DFT results

With PET-MAD-S 1.6 (machine-learned potential), we obtain for BaSrCdMoO₆ in F4̄3m a volume per atom of 14.2 Å^3/atom. With DFT-PBEsol, we obtain for LiMgBN₂ in I4̄m2 an average ε∞ of 3.180, a directionally averaged long-wavelength refractive index of 1.783 and an extraordinary minus ordinary refractive index of 0.253. With HSE06+D3(BJ), we obtain for AgBrCl in P2/m a theoretical band-gap energy of 0.00 eV. With DFT (r2SCAN), we obtain for BeHg₃S₂Se₂ in Fmm2 a density ρ of 7.184 g/cc, a mean nearest-neighbour distance of 2.322 angstrom, an a of 8.151 angstrom, a lattice parameter b of 8.265 angstrom, a unit-cell parameter c of 11.43 angstrom and an average nearest-neighbor distance around Be (CN = 4) of 2.188 angstrom. With hybrid DFT (HSE06), we obtain for HfZr2B6 in P6/mmm a softest optical mode frequency at q = 0 (negative if unstable) of 206.5 cm-1. With HSE06+D3, we obtain for AsAt₃ in R3̄ (under 1.5 GPa) a change in cell volume of -14.34 %. With HISS+SOC, we obtain for TiAl₄ in I4/m a density of electronic states g(E) within roughly 0.2 eV on either side of the Fermi level of 0.381 states/eV per atom. With DFT (LDA), we obtain for CaLaNO in R3m (lattice fixed to that of SrLaNO) a theoretical band-gap energy of 1.89 eV. Calculations on Ag₂HgSnTe₄ in I4̄2m with DFT (LDA) (remark: doubtful: it includes the strain energy of another functional's geometry) yield a heat of formation of -0.07 eV atom⁻¹. Calculations on ordered Sr₀.₅Ca₀.₅Ga in Amm2 with optB88-vdW yield a density of electronic states g(E) within roughly 0.2 eV on either side of the Fermi level of 0.536 states/eV per atom and a ⟨vF⟩ of 4.529 10⁵ m/s. With DFT (r2SCAN), we obtain for BaSrPCl in R3m a softest optical mode frequency at q = 0 (negative if unstable) of 86.29 cm-1, a directionally averaged lattice thermal conductivity κL at 300 K of 1.677 W/(m·K), an in-plane (⊥ c) lattice thermal conductivity at 300 K of 2.062 W/(m·K), a lattice thermal conductivity κL along c at 300 K of 0.906 W/(m·K) and an average lattice thermal conductivity of the isotopically pure crystal at 300 K of 1.685 W/(m·K). With DFT-PBEsol, we obtain for Sr3Sn2O7 in Cmmm (on the lattice of Ba3Sn2O7) (remark: without LO-TO splitting) a top zone-centre optical mode of 695 cm-1. Calculations on AgInGa4S4Se4 in P-42m with r²SCAN+D4 yield a heat of formation of -0.71 eV atom⁻¹. Calculations on t-hafnium oxide (shear strain of +1.8% between the [001] and [110] directions) with DFT (LDA) (remark: without LO-TO splitting) yield a top zone-centre optical mode of 677 cm-1. As measured, unstrained HfO2 (monoclinic, P21/c) has a highest zone-centre phonon of 774 cm⁻¹ (highest Raman-active mode, Raman spectroscopy). With DFT (r2SCAN), we obtain for Cs2SeI4 in I4/mmm (+2.4% biaxial strain in the (001) plane) a volume per atom of 54.3 Å^3/atom. Calculations on Hf₂MoPd in P4/mmm with PET-MAD-S 1.6 (machine-learned potential) yield a compression modulus of 139 GPa.